crystal  symmetry  case  functional  energy relative to the unstrained cell [meV/atom]  uniaxial stress, positive in tension [GPa]
BeSe  P42/mnm  under uniaxial strain of -2% in the [001] direction  PET-MAD-S 1.6 (machine-learned potential)  3.111  -2.865